Compound  Case  Method  Remark  Heaped or upright form energy, taken relative to the flat-lying form [eV]
adsorbed palladium cluster of 3 atoms on clean ZrN(100)  no chemical reaction with the support  RPBE  the same calculation in r2SCAN+rVV10 missed its lab check; the program warned about an electronic state; the flat form isn't level  0.02